First-principles data

r²SCAN+D3(BJ) gives Bi3SbSSeTe4 [Cm] a harmonic mean of the directional hole effective masses of 0.406 m₀ and a frequency of the highest optical mode at Γ in the computed cell of 203.5 cm-1. rMGGAC gives orthorhombic MgCd₃S₂Se₂ [Fmm2, #42] a harmonic mean of the directional hole effective masses of 0.517 m₀. r2SCAN meta-GGA predicts that monoclinic YK₂BiSeS₃ [Pm, #6] (remark: doubtful) has a harmonic mean of the directional hole effective masses of 0.657 m₀. DFT (PBEsol) gives FrAlTe2 [P63/mmc] a harmonic mean of the directional hole effective masses of 0.418 m₀, a Hill shear modulus of 17.16 GPa, a polycrystalline Young's modulus (Hill) of 44.02 GPa, an elastic constant C11 of 54.80 GPa and an elastic constant C12 of 24.64 GPa. DFT-LDA predicts that trigonal CaSr₂Sb₂ [P3̄m1, #164] (remark: doubtful: the gap is so narrow that the bands may be inverted) has a harmonic mean of the directional hole effective masses of 0.246 m₀. LDA+SOC gives cubic Fr₂NaAlF₆ [Fm3̄m, #225] (remark: doubtful) a harmonic mean of the directional hole effective masses of 1.197 m₀. DFT (PBEsol) gives orthorhombic Rb₂CaI₃Cl [Immm, #71] (remark: doubtful) a harmonic mean of the directional hole effective masses of 1.387 m₀. DFT-LDA gives Sc2Ga3AlN6 [Cmmm] a harmonic mean of the directional hole effective masses of 0.394 m₀. DFT (PBEsol) predicts that triclinic Sc₃CuO₆ [P1̄, #2] (remark: doubtful) has a harmonic mean of the directional hole effective masses of 1.218 m₀. DFT-LDA predicts that trigonal CdTiTeO₆ [P312, #149] (remark: doubtful) has a harmonic mean of the directional hole effective masses of 1.463 m₀. r2SCAN meta-GGA gives rhombohedral Ti₂Pt₂PbSi [R3m, #160] a harmonic mean of the directional hole effective masses of 0.681 m₀. r2SCAN meta-GGA predicts that orthorhombic InAlBP₃ [Pmn2₁, #31] has a harmonic mean of the directional hole effective masses of 0.277 m₀.